Computed values

[hybrid DFT (HSE06)] tetragonal Pb₃Cd₂S₅ (lead cadmium sulfide) (I4/mmm, no. 139): V/N = 24.3 Å^3/atom
[DFT-PBEsol] monoclinic Fe₂Ti₃O₈ (iron titanium oxide) (C2/m, no. 12): V/N = 10.6 Å^3/atom
[SOGGA11] ZrIr2SiGe (I4mm), -4.5% uniaxial strain along [001]: V/N = 16.1 Å^3/atom
[PET-OMat-S (machine-learned potential)] cubic Co-Pd compound CoPd (Pm3̄m, no. 221): V/N = 13.4 Å^3/atom